Simulation summary

Formula	Symmetry	System	Theory	Remark	Result
MgO	Fm-3m	B on Mg's site next to a vacancy of O, charge +2, spin 1/2, about Cs symmetry, nucleus: O with 6 Mg at 2.08 to 2.13 Å, 2.08 Å from the atom with the most spin, mean of 2 alike	PBEsol on HSE06 geometries	-	isotropic hyperfine interaction with the oxygen-17 nucleus -19.7 MHz; uniaxial hyperfine constant b of the oxygen-17 nucleus (A∥ = a + 2b) -3.17 MHz; nuclear quadrupole coupling constant of ¹⁷O -0.49 MHz; net unpaired spin inside the atomic Voronoi polyhedron 0.023 electrons
surface obtained by adding 4.8 F atoms per nm² to bare Mo(110)	-	recoil ejection of F from the surface, kick along the outward normal to the F atom, which has 3 F-Mo bonds to the surface and is outermost, 0.84 nm² cell at 0 K	RPBE on r2SCAN geometries	the same calculation in r2SCAN missed its lab check on differences between elements' cohesive energies	ΔE for removal of neutral F to infinity (all atoms frozen) 4.83 eV
HCO* on Ir(211) at an EtCp precoverage of 1.6 nm⁻²	-	1.82 nm² cell	rev-vdW-DF2	-	shortest C-Ir distance (adsorbate C, surface Ir) 1.93 Å; shortest O-Ir distance (adsorbate O, surface Ir) 2.12 Å; r(C–H) within the adsorbate 1.11 Å; r(C–O) within the adsorbate 1.28 Å
SiC (polytype 4H, P63mc) with 7.6×10²⁰ cm⁻³ of Ti impurities at 1.56% occupancy of the C sublattice	-	periodic array of neutral dopants, site beside 4 Si (quasi-cubic), at the undoped r2SCAN lattice, site symmetry m, no spin-orbit coupling	r2SCAN meta-GGA	not checked against measurements	dopant-induced shift of the lowest CBM sublevel -0.047 eV; lowest-sublevel spectral weight of the split conduction band minimum (CBM) 51 %; change in energy on doping of the second-lowest level arising from the conduction band edge splitting 0.052 eV; CB-edge spectral weight in the 2nd-lowest split level 8 %; doping-induced shift of the third-lowest sublevel of the split conduction band edge 0.371 eV; weight of the third-lowest level split from the CBM 19 %
H-segregated Cu(111)/W(110) coincidence interface	-	one solute atom per 1.11 nm², matched at 10:8 surface cells, rotated by 5.3°, W strained by -0.3% and -2.3%	r2SCAN meta-GGA	this method missed its lab check; an idealized interface, with no sites tried inside the W; the conductor would break within itself first	ΔW_sep per solute atom (Rice-Wang), solute on the Cu fracture surface, negative for embrittlement -0.45 eV; change in work of separation per unit area (solute on the Cu fracture surface) -0.07 J/m2
CoCl2(10-14) with one added CoCl2 unit	-	reaction Co* + PEt3(g) → Co(PEt3)* at the added Co atom (originally bonded to 4 Cl), 1.49 nm² cell	HSE06-D3(BJ)//r2SCAN+rVV10	not checked against measurements	reaction energy ΔE for taking up the ligand -2.31 eV
nickel monosilicide (NiSi)	Pnma, #62	Nb dopant on a Si site, rich limits set by the pure elements or spontaneous vacancies, ignoring other compounds	optB86b-vdW on r2SCAN geometries	not checked against measurements	heat of solution of bulk niobium at the Ni-rich limit 0.84 eV; heat of solution of bulk niobium at the Si-rich limit 1.82 eV
α-AlF3(01-12) at its fivefold site	-	reaction Al* + NMe3(g) → Al(NMe3)* at a top Al atom (originally bonded to 5 F), 1.92 nm² cell	rev-vdW-DF2//r2SCAN+rVV10	not checked against measurements	reaction energy ΔE for taking up the ligand -1.60 eV
Cd	P63/mmc	cleavage on the (10-10) plane, cut between atomic planes 1.71 Å apart, reconstructed in a cell of 2.96 × 11.61 Å	PBEsol on rescaled r2SCAN geometries	not checked against measurements; may depend on the slab's thickness	Griffith work of fracture after relaxation (both fracture surfaces together, lowest-energy structure identified by r2SCAN) 1.293 J/m2
(0001) surface of β-Si3N4 with NH2 and NH coverages of 6.0 and 6.0 nm⁻²	-	surface N atom (bonded to H and Si, and to Si of the adsorbate; accepting an H bond from N, donating an H bond to N; level with the adsorbate-free surface's top heavy atom) beside the adsorbed product of the step N-SiH2(NHtBu)* + NH2 → N-SiH(NH2)(NHtBu)* + H (earlier: SiH2(NHtBu)2 binds at N-H and loses NHtBu as tBuNH2), coverage 0.67 per nm²	r2SCAN on r2SCAN+rVV10 geometries	the product may have lower forms	ground-state QTAIM charge of N -2.02 e; atoms-in-molecules (AIM) charge on N with the core vacancy present and its charge counted -1.59 e
galena (PbS)	Fm-3m	O on S's site	DD-RSH-CAM	this method missed its lab check	only thermodynamically stable charge state 0.00 e
zinc-blende Si0.5Ge0.5	-	Mn interstitial, an ordered alloy, charge +1, spin 2, about C3v symmetry, nucleus: Ge with 4 Si at 2.40 Å, 4.8 Å from the atom with the most spin	DD-PBE0 on HSE06 geometries	the isotropic part lacks core polarization	isotropic hyperfine coupling A_iso of the ⁷³Ge nucleus 2.22 MHz; ⁷³Ge dipolar hyperfine constant T (A∥ = a_iso + 2T) -0.04 MHz